- Au$_{9}$Sn in C2/m: r²SCAN d$_{NN}$(Au–Au) 2.89 Å, d$_{NN}$(Au–Sn) 2.93 Å
- GeLaOsSi in P2$_{1}$/m: r²SCAN d$_{NN}$(Os–Si) 2.39 Å, d$_{NN}$(Os–Ge) 2.46 Å, d$_{NN}$(La–Si) 3.02 Å
- Bi$_{2}$PdPtSr in P2$_{1}$/m: r²SCAN+rVV10 d$_{NN}$(Pt–Bi) 2.70 Å, d$_{NN}$(Pd–Bi) 2.73 Å, d$_{NN}$(Sr–Pd) 3.25 Å
- AsBaNaO$_{4}$ in P3m1: r²SCAN d$_{NN}$(As–O) 1.67 Å, d$_{NN}$(Na–O) 2.21 Å, d$_{NN}$(Ba–O) 2.53 Å
- C14H15NO in Pc: r²SCAN+rVV10 d$_{NN}$(H–O) 1.01 Å, d$_{NN}$(H–N) 1.02 Å, d$_{NN}$(C–H) 1.08 Å, d$_{NN}$(C–O) 1.37 Å, d$_{NN}$(C–C) 1.39 Å
- BeF$_{4}$H$_{4}$LiN in Pna2$_{1}$: r²SCAN d$_{NN}$(N–H) 1.02 Å, d$_{NN}$(Be–F) 1.53 Å, d$_{NN}$(Li–F) 1.81 Å
- GeLi$_{2}$Mo$_{3}$O$_{8}$ in P6$_{3}$mc: r²SCAN+U d$_{NN}$(Li–O) 1.82 Å, d$_{NN}$(Ge–O) 1.89 Å, d$_{NN}$(Mo–O) 2.00 Å
- Cu2Mn(AsO4)2 in P-1: r²SCAN+U d$_{NN}$(As–O) 1.68 Å, d$_{NN}$(Cu–O) 1.90 Å, d$_{NN}$(Mn–O) 2.12 Å
- Ce$_{3}$N$_{8}$Nd$_{4}$Sm in R$\bar{3}$m: r²SCAN d$_{NN}$(Ce–N) 2.51 Å, d$_{NN}$(Sm–N) 2.53 Å, d$_{NN}$(Nd–N) 2.57 Å
- BBrCa$_{2}$N$_{2}$ in R$\bar{3}$m: r²SCAN d$_{NN}$(B–N) 1.34 Å, d$_{NN}$(Ca–N) 2.36 Å, d$_{NN}$(Ca–Br) 3.12 Å
- C$_{24}$H$_{24}$CuN$_{6}$O$_{14}$S$_{2}$ in P$\bar{1}$: r²SCAN+rVV10 d$_{NN}$(C–S) 1.74 Å, d$_{NN}$(N–Cu) 1.93 Å
- Cr$_{5}$Se$_{8}$Sn in Cm: r²SCAN d$_{NN}$(Cr–Se) 2.48 Å, d$_{NN}$(Sn–Se) 2.85 Å
- Ba2Zn2SnGe in P-6m2: r²SCAN d$_{NN}$(Zn–Ge) 2.63 Å, d$_{NN}$(Zn–Sn) 2.63 Å, d$_{NN}$(Ba–Zn) 3.55 Å
- Cl$_{6}$FeSrTl$_{2}$ in P2$_{1}$/c: r²SCAN+U+rVV10 d$_{NN}$(Fe–Cl) 2.47 Å, d$_{NN}$(Sr–Cl) 2.84 Å, d$_{NN}$(Tl–Cl) 3.15 Å
- V5Ru6As in Immm: r²SCAN d$_{NN}$(V–Ru) 2.49 Å, d$_{NN}$(Ru–As) 2.51 Å
- SnTiV$_{2}$ in P4$_{2}$/mmc: r²SCAN d$_{NN}$(V–V) 2.49 Å, d$_{NN}$(Ti–Ti) 2.57 Å, d$_{NN}$(V–Sn) 2.86 Å